With r2SCAN+rVV10, we obtain for the band of the O-H stretch of hydrogen-bonded OH bonded to Si (one mode per cell) at the reacting site after the step Hf-O-H* + SiMe3(NMe2) → Hf-O-SiMe3* + HNMe2 (earlier: HfCl4 binds at O-H and loses Cl as HCl, then H2O replaces the grafted group's Cl with OH, releasing HCl (three times)) on α-cristobalite SiO2(101) with 4.9 single silanols per nm² (1.6 nm² cell) (remark: such values missed their lab check in r2SCAN+rVV10; the product may have lower forms; rough for a hydrogen-bonded group) a 0→1 transition wavenumber (Morse oscillator estimate) of 3177 1/cm.